Within r2SCAN on HSE06 geometries, a nearest-neighbor F_O–F_O pair in quartz (SiO₂) (space group #154) (charge -1, spin 1/2, about C1 symmetry, nucleus: O with 2 Si at 1.58 to 1.70 Å, 1.7 Å from the atom with the most spin) (remark: this charge is never the stable one) is found to have a quadrupole coupling eQVzz/h of ¹⁷O of -5.12 MHz and a net spin on the atom (in its Voronoi cell) of 0.059 electrons.
Within r2SCAN on HSE06 geometries, Cᵢ in monoclinic HfO₂ (charge +3, spin 1/2, about C1 symmetry, nucleus: O with 1 C at 1.39 Å and 3 Hf at 2.24 to 2.30 Å, 1.39 Å from the atom with the most spin) (remark: this charge is never the stable one) is found to have a quadrupole coupling eQVzz/h of ¹⁷O of -7.54 MHz and a net spin on the atom (in its Voronoi cell) of 0.070 electrons.
A nearest-neighbor V_O–Ge_Al pair in α-Al₂O₃ (charge 0, spin 1/2, about C1 symmetry, nucleus: O with 3 Al at 1.81 to 1.92 Å, 2.31 Å from the atom with the most spin) was studied in r2SCAN on HSE06 geometries, where its quadrupole coupling eQVzz/h of ¹⁷O equals 2.54 MHz and its net spin on the atom (in its Voronoi cell) equals 0.041 electrons.
A nearest-neighbor Zn_Ga–Al_Ga pair in InGaZnO₄ (space group #10) (Ga and Zn ordered in rows, charge 0, spin 1/2, about Cs symmetry, nucleus: O with 1 Al at 1.93 Å and 3 Zn at 1.99 to 2.00 Å, 2.51 Å from the atom with the most spin) was studied in r2SCAN on HSE06 geometries, where its quadrupole coupling eQVzz/h of ¹⁷O equals -3.02 MHz and its net spin on the atom (in its Voronoi cell) equals 0.119 electrons.